Task: estimate the r²SCAN result for Sc6Al2O (Fm-3m).
Answer: mean onsite force constant of the scandium atoms 95 N/m, mean onsite force constant of the aluminum atoms 82 N/m and mean onsite force constant of the oxygen atoms 137 N/m

Task: estimate the r²SCAN result for SrZr(PO$_4$)$_2$ (P$\bar{1}$).
Answer: mean onsite force constant of the strontium atoms 84 N/m, mean onsite force constant of the zirconium atoms 387 N/m, mean onsite force constant of the phosphorus atoms 1019 N/m and mean onsite force constant of the oxygen atoms 344 N/m

Task: estimate the r²SCAN result for Ruddlesden-Popper dibarium stannate.
Answer: mean onsite force constant of the barium atoms 107 N/m, mean onsite force constant of the tin atoms 411 N/m and mean onsite force constant of the oxygen atoms 144 N/m

Q: What does r²SCAN give for R-diniobium pentoxide?
A: The mean onsite force constant of the niobium atoms is 536 N/m and the mean onsite force constant of the oxygen atoms is 234 N/m.

Task: estimate the r²SCAN+rVV10 result for C$_6$H$_4$Br$_2$ (P2$_1$/c).
Answer: mean onsite force constant of the carbon atoms 734 N/m, mean onsite force constant of the hydrogen atoms 228 N/m and mean onsite force constant of the bromine atoms 129 N/m

Q: What does r²SCAN+U give for perovskite sodium iron trifluoride?
A: The mean onsite force constant of the sodium atoms is 52 N/m, the mean onsite force constant of the iron atoms is 201 N/m and the mean onsite force constant of the fluorine atoms is 91 N/m.

Task: estimate the r²SCAN result for Ba$_3$SrZn$_2$W$_2$O$_{12}$ (R3m).
Answer: mean onsite force constant of the barium atoms 120 N/m, mean onsite force constant of the strontium atoms 64 N/m, mean onsite force constant of the zinc atoms 114 N/m, mean onsite force constant of the tungsten atoms 612 N/m and mean onsite force constant of the oxygen atoms 188 N/m

Q: What does r²SCAN give for ScCoAl$_5$ (P4/mmm)?
A: The mean onsite force constant of the scandium atoms is 162 N/m, the mean onsite force constant of the cobalt atoms is 194 N/m and the mean onsite force constant of the aluminum atoms is 127 N/m.

Task: estimate the r²SCAN result for CsSc$_5$S$_8$ (C2/m).
Answer: mean onsite force constant of the cesium atoms 26 N/m, mean onsite force constant of the scandium atoms 142 N/m and mean onsite force constant of the sulfur atoms 115 N/m

Task: estimate the r²SCAN+rVV10 result for Al$_2$GeBr$_8$ (C2/m).
Answer: mean onsite force constant of the aluminum atoms 205 N/m, mean onsite force constant of the germanium atoms 63 N/m and mean onsite force constant of the bromine atoms 77 N/m

Task: estimate the r²SCAN result for K$_2$NaAlH$_6$ (Fm$\bar{3}$m).
Answer: mean onsite force constant of the potassium atoms 38 N/m, mean onsite force constant of the sodium atoms 45 N/m, mean onsite force constant of the aluminum atoms 221 N/m and mean onsite force constant of the hydrogen atoms 59 N/m

Q: What does r²SCAN+U+rVV10 give for VBr2 (P-3m1)?
A: The mean onsite force constant of the vanadium atoms is 128 N/m and the mean onsite force constant of the bromine atoms is 85 N/m.